First-principles data

When the reaction Si3H8(g) + H* → SiH3* + Si2H6(g) (exchange with a surface group; the molecule's Si atom gives one of its own H atoms to the leaving group, and takes the surface's) at a surface Si atom that is rebonded to a step on H-terminated Si(001)-(2×1) stepped surface whose SB step edges are rebonded (4.73 nm² cell) is calculated with r²SCAN+rVV10, the change in activation energy on including ZPE, with the adsorbed state as the initial state is -0.05 eV, the zero-point vibrational contribution to the energy of the activated complex, relative to the separated reactants is -0.02 eV, the ΔE_ZPE of adsorption, prior to reaction is 0.03 eV and the ΔE_ZPE of the overall reaction, from separated reactants to separated products is 0.00 eV.
We ran r²SCAN+rVV10 on the etch step (*O)2SiF2 + H2O(g) + H2O(g) → (*O)SiF2(OH) + *OH + H2O(g) (H2O breaking the Si-O back bond, with a second H2O as the proton's relay; once the site has reacted with 1 HF) on α-cristobalite SiO2 cut along the (101) plane and hydroxylated to 4.9 Q³ Si–OH groups per nm² (1.63 nm² cell) (remark: the saddle covers only a later part of the step; the saddle covers only part of the step) and found that its ΔE_ZPE, adsorbed reactant to TS is -0.06 eV and its zero-point energy difference, transition state minus isolated reactants is 0.16 eV.
We ran r²SCAN+rVV10 on the etch step (*Si)SiCl3 + HCl(g) → *SiH + SiCl4(g) (HCl breaking the last Si-Si back bond; once the site has reacted with 2 HCl) on Cl-terminated Si0.5Ge0.5(100)-(2×1) surface with one Cl per dimer atom (1.22 nm² cell) (remark: includes the strain of a crowded layer; one random arrangement of the alloy) and found that its ZPE(TS) − ZPE(adsorbed state) is -0.08 eV, its zero-point contribution to the energy of the transition state above the separated reactants is -0.05 eV, its zero-point vibrational energy correction to the adsorption energy before reaction is 0.03 eV and its zero-point contribution to the reaction energy with reactants and products both at infinite separation is 0.05 eV.
When the reaction NH2* + H2S → SH* + NH3 (surface group's replacement) on β-Si3N4(10-10) with 4.5 NH2 and 4.5 NH per nm² (1.32 nm² cell) is calculated with r²SCAN+rVV10, the zero-point correction to the activation barrier (from an intermediate) is 0.06 eV, the zero-point vibrational contribution to the energy of the activated complex, relative to the separated reactants is 0.18 eV, the ΔE_ZPE of adsorption, prior to reaction is 0.06 eV and the ΔE_ZPE of the overall reaction, from separated reactants to separated products is 0.05 eV.